Computed values

a Si dangling bond (backed by three O) with B in place of the Si near the interface of SiO2 on Si(001) (model 2), 2.6 Å into the amorphous SiO2 from interface 1 | HSE (remark: one site in one model; shallow levels aren't counted) | stable charge q for E_V ≤ E_F ≤ E_C of Si: 0.00 e
wurtzite cadmium sulphide, Bi incorporated on the S sublattice | r²SCAN+rVV10 (remark: the spin is unsure) | number of unpaired electrons in the +3 charge state: 0.0 | number of unpaired electrons in the +1 charge state: 2 | number of unpaired electrons in the 0 charge state: 1 | number of unpaired electrons in the -1 charge state: 0.0 | Bi site-projected magnetic moment inside the PAW augmentation sphere, defect charge +1: 0.88 μB | Bi site-projected magnetic moment inside the PAW augmentation sphere, defect charge 0: 0.42 μB
diamond cubic silicon in Fd3̄m, substitutional Ge next to substitutional S, charge +1, spin 1/2, about C3v symmetry, nucleus: S with 3 Si at 2.34 Å, part of the defect, 2.87 Å from the atom with the most spin | PBEsol on HSE06 geometries (remark: the isotropic part lacks core polarization) | ³³S hfcc a_iso: 189 MHz | anisotropic ³³S hyperfine parameter b (A∥ = a + 2b): 0.33 MHz
bare (100) surface of ZrN, ordered monolayer of the phosphonic acid C18H39O3P (R-PO(OH)2 → RPO3H* + ½ H2, R = octadecyl), packing density 3.82 molecules/nm², 2 per supercell | rev-vdW-DF2 (remark: this kind of calculation missed its lab check; such changes were mostly too negative) | work function change upon coating: 0.24 eV